DFT results

With r²SCAN+rVV10, at 0 K, by one route, we obtain for alpha-chromium oxyhydroxide in No. 160 a P_s of 30.2 μC/cm².